Calculated properties

According to r2SCAN, NaTlP2O6 (space group C2/c) has a thallium 6s occupation number per atom of 1.9, a centroid of the occupied Tl 6s PDOS (E$_{VBM}$ = 0) of -2.08 eV, a thallium 6p occupation number per atom of 0.5, a centroid of the occupied Tl 6p PDOS (E$_{VBM}$ = 0) of -3.77 eV, a phosphorus 3p occupation number per atom of 1.2 and a centroid of the occupied P 3p PDOS (E$_{VBM}$ = 0) of -5.99 eV.

At the r2SCAN level, SrAg3Ga9 (space group C2/m) shows a volume-normalised absorption cross-section of a small spherical particle in water over 400–700 nm of 8.5 μm²/μm³ and a volume-normalised absorption cross-section of a small spherical particle in water over 700–1350 nm of 2.1 μm²/μm³.

At the r2SCAN level, Y$_5$AgIn$_4$ (space group P4/mmm, no. 123) shows an Y–Ag nearest-neighbor distance of 3.12 Å and an Y–In nearest-neighbor distance of 3.25 Å.

At the r2SCAN level, Nb$_5$O$_9$ (space group P-1, no. 2) shows a Bader partial charge averaged over Nb sites of 2.26 e and a Bader partial charge averaged over O sites of -1.25 e.

According to r2SCAN, LaMg$_2$Ni (space group Cmcm, no. 63) has a bare plasma frequency ω$_{pl}$ of 3.15 eV, a Fermi velocity v$_F$ (rms) of 3.64 ×10⁵ m/s, a ρ$_0$ × λ of 20.0 ×10⁻¹⁶ Ω m², a lowest Drude plasma frequency of 2.22 eV, a largest intraband plasma frequency of 4.01 eV and a ρ × λ (best axis) of 13.2 ×10⁻¹⁶ Ω m².

At the r2SCAN+rVV10 level, C$_{10}$H$_{20}$N$_2$O$_8$ (space group Pc, no. 7) shows an energy separation between the two highest valence bands of 0.00 eV.

At the r2SCAN level, YNi$_4$Ge (space group Cmmm, no. 65) shows a Ni–Ge nearest-neighbor distance of 2.41 Å and an Y–Ni nearest-neighbor distance of 2.77 Å.

At the r2SCAN level, Ti$_4$CrIn$_3$ (space group P4/mmm, no. 123) shows a Bader partial charge averaged over Ti sites of 0.89 e, a Bader partial charge averaged over Cr sites of -0.99 e and a Bader partial charge averaged over In sites of -0.86 e.

According to r2SCAN, ordered Hf$_{0.75}$Ti$_{0.25}$O$_2$ (space group P-1, no. 2) has a principal EFG component V$_{zz}$ at the Ti site of 2.96 ×10²¹ V/m², a (V$_{xx}$ − V$_{yy}$)/V$_{zz}$ at the Ti site of 0.28, an absolute value of the nuclear quadrupole coupling constant of titanium of 17.7 MHz and a highest Ti NQR frequency of 3.76 MHz.

At the r2SCAN level, La$_2$CuGe$_6$ (space group Amm2, no. 38) shows a lightness (L*) of 81, a color coordinate a* of -1, a colour coordinate b* of 6 and a metric chroma C*$_{ab}$ of 6.

According to r2SCAN, Co4Ni5 (space group I4/m) has a cobalt 3d occupation number per atom of 7.7, an occupied Co 3d band center relative to the Fermi level of -3.07 eV, a nickel 3d occupation number per atom of 8.8 and an occupied Ni 3d band center relative to the Fermi level of -2.34 eV.

According to r2SCAN+rVV10 shifted to the HSE06 gap, K$_2$Sc$_2$PuS$_6$ (space group C2/m, no. 12) has a calculated absorption threshold measured from the band-gap energy of 0.22 eV, a threshold energy for direct absorption of 10 per micrometer of 3.32 eV, an α at 589 nm (direct transitions only) of 0.00 per μm and a theoretical maximum power conversion efficiency of a 0.5 μm thick solar cell from direct absorption of 15.7 %.

At the r2SCAN level, Y3Mg3CuAgGa (space group P-6) shows an interband contribution to ε$_2$ at 0.5 eV of 74, an interband contribution to ε$_2$ at 0.75 eV of 60, an interband contribution to ε$_2$ at 1 eV of 36, an interband contribution to ε$_2$ at 1.25 eV of 25, an interband contribution to ε$_2$ at 1.5 eV of 24 and an interband contribution to ε$_2$ at 2 eV of 18.

At the r2SCAN level, SmRh$_2$Ge$_2$ (space group I4/mmm, no. 139) shows a Rh–Ge nearest-neighbor distance of 2.45 Å and a Sm–Ge nearest-neighbor distance of 3.19 Å.

At the HSE06 level, SrCuF$_6$ (space group P-1, no. 2) shows a calculated bandgap energy of 1.86 eV.

At the r2SCAN+rVV10 level, ordered W$_{0.25}$Mo$_{0.75}$S$_2$ (space group P-6m2, no. 187) shows a calculated logarithmic volume derivative of the minimum direct bandgap of -1.22 eV and a bulk modulus (K) of 40.8 GPa.